Simulation summary

r2SCAN meta-GGA run on monoclinic Hf3SnO8 (P2), Zr dopant on a Hf site (Zr_{Hf}) (site 1 of 3), 1 in every 6 substituted finished: lattice constant a = 4.894 Å, lattice constant b = 5.725 Å, lattice constant c = 5.220 Å, mean distance from the doped site to its 6 nearest neighbours = 2.112 Å, change in volume per atom = 0.232 %
r2SCAN meta-GGA run on tetragonal MgY3Ir2 (P4/mmm) finished: lattice constant a = 3.491 Å, lattice constant c = 11.09 Å, density = 8.299 g/cm³, mean distance to the nearest neighbour = 3.005 Å, shortest distance between two atoms = 2.917 Å